Calculated properties

r²SCAN+rVV10 run on ferroelectric Pca2_1 Hf0.5Zr0.5O2(001) film sandwiched between Mo(110) electrodes under short-circuit conditions, 8 cation planes thick, ordered alloy, bcc Mo strained to fit the film, abrupt single-domain model, polarization counted from cubic fluorite, with Nb in place of all the outermost cations and 1/2 O added for each outermost cation at its top interface, polarized away from the top interface, at the interface that the polarization points away from (remark: not checked against measurements; the film reconstructed here) finished: areal density of contacts from the film's O to the electrode's Mo = 22.7 per nm², shortest length of contacts from the film's O to the electrode's Mo = 1.99 Å, mean length of contacts from the film's O to the electrode's Mo = 2.17 Å, areal density of contacts from the film's Nb to the electrode's Mo = 25.2 per nm², shortest length of contacts from the film's Nb to the electrode's Mo = 2.83 Å, mean length of contacts from the film's Nb to the electrode's Mo = 3.30 Å